DFT results

tetragonal Sr2CaSnO in P4/mmm was studied in MACE-MPA-0+D3(BJ) (machine-learned potential), where its formation enthalpy equals -1.69 eV per atom.

rhombohedral W5Al2C3 in R-3m was studied in PET-OMat-S (machine-learned potential), where its formation enthalpy equals 0.04 eV per atom.

Within PBEsol, orthorhombic ordered K0.5Na0.5CuS in Pmma (Cm ordering, 57% unlike pairs) (remark: doubtful: it relaxed to a cell whose proportions differ from the given one's by over 8%) is found to have a formation enthalpy of -0.68 eV per atom.

Within PBEsol, trigonal CdZrN2 in P3m1 is found to have a formation enthalpy of -0.82 eV per atom.

Within r2SCAN+rVV10, orthorhombic BaZn2 in Imma is found to have a formation enthalpy of -0.20 eV per atom.

cubic Ru3Ga in Fm-3m was studied in BEEF-vdW, where its formation enthalpy equals 0.08 eV per atom.

Within LAK, Si2H6O2S in Cmcm (remark: doubtful: it includes the strain energy of another functional's geometry) is found to have a formation enthalpy of -0.31 eV per atom.

orthorhombic ordered Ba0.5Sr0.5RuO3 in Imm2 was studied in PBEsol, where its formation enthalpy equals -1.89 eV per atom.

Within LDA, tetragonal VNi in P4/nmm is found to have a formation enthalpy of -0.18 eV per atom.

Within rVV10, orthorhombic ordered MgSb0.5As1.5 in Cmc21 (remark: doubtful: it includes the strain energy of another functional's geometry) is found to have a formation enthalpy of -0.22 eV per atom.

Within SCAN+rVV10, tetragonal TaRu2Al5 in I4/mmm (remark: doubtful: it includes the strain energy of another functional's geometry) is found to have a formation enthalpy of -0.53 eV per atom.

tetragonal RbCoC4O4 in I-4 was studied in WC (remark: doubtful: it includes the strain energy of another functional's geometry), where its formation enthalpy equals -0.83 eV per atom.

Within PBEsol, tetragonal NiGe2SeTe2 in I4/mmm (remark: not the ground state; doubtful) is found to have a formation enthalpy of 0.01 eV per atom.

tetragonal Cs2VBr4I2 in I4/mmm was studied in PBEsol, where its formation enthalpy equals -1.34 eV per atom.

tetragonal MgSc2CSn in P4/mmm was studied in r2SCAN, where its formation enthalpy equals -0.71 eV per atom.

tetragonal Hf4Ru5Ga in P4/mmm was studied in r2SCAN+SOC, where its formation enthalpy equals -0.80 eV per atom.

Within r2SCAN, cubic boron arsenide in F-43m is found to have a formation enthalpy of -0.11 eV per atom.

monoclinic C2MgN2Se2 in P21/c was studied in rVV10, where its formation enthalpy equals -0.10 eV per atom.

monoclinic sodium bismuth sulfide in Cm was studied in HSE06, where its formation enthalpy equals -0.66 eV per atom.

Experimentally, HgCl2 (Pnma) has a formation enthalpy of -230.1 kJ/mol, or -0.7949 eV/atom (298.15 K). trigonal mercury(II) chloride in P-3m1 was studied in rVV10 (remark: doubtful: it includes the strain energy of another functional's geometry), where its formation enthalpy equals -0.69 eV per atom.

Within LDA, rhombohedral ordered ZnS0.5Se0.5 in R3m (remark: doubtful: it includes the strain energy of another functional's geometry) is found to have a formation enthalpy of -0.76 eV per atom.

MgO10 in P4/mmm was studied in LDA, where its formation enthalpy equals -0.43 eV per atom.

orthorhombic MgAg2GeSe4 in Ama2 was studied in PET-MAD-S 1.6 (machine-learned potential), where its formation enthalpy equals -0.54 eV per atom.

monoclinic C4H4O2 in P21 was studied in LDA (remark: doubtful: it includes the strain energy of another functional's geometry), where its formation enthalpy equals -0.36 eV per atom.

hexagonal Sc3RuGa2Zn3 in P-62m was studied in r2SCAN-L, where its formation enthalpy equals -0.43 eV per atom.

Within HSE06, orthorhombic MnNi3Te2Se2 in Cmm2 is found to have a formation enthalpy of -0.02 eV per atom.

tetragonal ordered Hf0.5Ti0.5IrCoGa in P-4m2 was studied in PET-OMat-S (machine-learned potential), where its formation enthalpy equals -0.64 eV per atom.

When Bi2Te3 (R-3m) is measured, the formation enthalpy is -77.4 kJ/mol (298 K). Within MACE-MPA-0 (machine-learned potential), rhombohedral bismuth telluride in R-3c is found to have a formation enthalpy of -0.17 eV per atom.

hexagonal Y3O in P6322 was studied in optPBE-vdW, where its formation enthalpy equals -1.52 eV per atom.

orthorhombic ordered YSi0.5Ge0.5 in Amm2 was studied in WC, where its formation enthalpy equals -0.96 eV per atom.

monoclinic Pb2BiNbO6 in C2/m was studied in PBEsol, where its formation enthalpy equals -1.76 eV per atom.

hexagonal BaCaSbH in P63mc was studied in HSE06, where its formation enthalpy equals -0.93 eV per atom.